Computed values

Crystal, Symmetry, System, Functional, Change of the net moment by a vacancy [μB]
Na₃Mg₂NbO₆, "C2/m, No. 12", neutral niobium monovacancy, DFT-PBEsol, 1